Simulation summary

bare Cu(111), reaction Ru(tmm)(CO)3 → Ru(tmm)(CO)2* + CO* (Ru(tmm)(CO)3 = tricarbonyl(trimethylenemethane)ruthenium) at a full inhibitor layer of benzotriazole (bound by benzotriazole → C6H4N3* + ½ H2; 4.7 per nm²), less one molecule per cell,, 1.48 nm² cell / r2SCAN+rVV10 (remark: the inhibitors move aside, over an unknown barrier) / reacting Ru-C distance at the transition state 2.64 Å / reacting Ru-Cu distance at the transition state 2.83 Å / reacting C-Cu distance at the transition state 1.87 Å